Computed values

With HSE06 + Boltzmann transport with a constant mean free path, we obtain for LaPdSn in P-62m (at the r2SCAN equilibrium geometry) (remark: not checked against measurements) a transverse orbital magnetoresistance Δρ/ρ (averaged over three axes, with field times mean free path at 100 T nm) of 0.96 %, a transverse orbital magnetoresistance Δρ/ρ (averaged over three axes, with field times mean free path at 1000 T nm) of 54 %, a longitudinal orbital magnetoresistance Δρ/ρ (averaged over three axes, with field times mean free path at 100 T nm) of 0.12 % and a longitudinal orbital magnetoresistance Δρ/ρ (averaged over three axes, with field times mean free path at 1000 T nm) of 2.4 %. With HSE06 + Boltzmann transport with a constant mean free path, we obtain for SrMgPt in Pnma (r2SCAN cell and atomic positions, with c > a > b) (remark: not checked against measurements) a transverse orbital magnetoresistance Δρ/ρ (averaged over three axes, with field times mean free path at 100 T nm) of 2.5 %, a transverse orbital magnetoresistance Δρ/ρ (averaged over three axes, with field times mean free path at 1000 T nm) of 53 %, a longitudinal orbital magnetoresistance Δρ/ρ (averaged over three axes, with field times mean free path at 100 T nm) of 0.93 % and a longitudinal orbital magnetoresistance Δρ/ρ (averaged over three axes, with field times mean free path at 1000 T nm) of 13 %. With PBEsol + Boltzmann transport with a constant mean free path, we obtain for YBi2Cu2O4Se2 in I4/mmm (at the r2SCAN equilibrium geometry) (remark: not checked against measurements) a transverse orbital magnetoresistance Δρ/ρ (averaged over three axes, with field times mean free path at 100 T nm) of 2.0 %, a transverse orbital magnetoresistance Δρ/ρ (averaged over three axes, with field times mean free path at 1000 T nm) of 54 %, a longitudinal orbital magnetoresistance Δρ/ρ (averaged over three axes, with field times mean free path at 100 T nm) of 0.60 % and a longitudinal orbital magnetoresistance Δρ/ρ (averaged over three axes, with field times mean free path at 1000 T nm) of 8.4 %. Calculations on Mg3Ni2Ga in Fd-3m (at the r2SCAN equilibrium geometry) with HSE06 + Boltzmann transport with a constant mean free path (remark: not checked against measurements) yield a transverse orbital magnetoresistance Δρ/ρ (averaged over three axes, with field times mean free path at 100 T nm) of 8.0 %, a transverse orbital magnetoresistance Δρ/ρ (averaged over three axes, with field times mean free path at 1000 T nm) of 110 %, a longitudinal orbital magnetoresistance Δρ/ρ (averaged over three axes, with field times mean free path at 100 T nm) of 5.1 % and a longitudinal orbital magnetoresistance Δρ/ρ (averaged over three axes, with field times mean free path at 1000 T nm) of 48 %.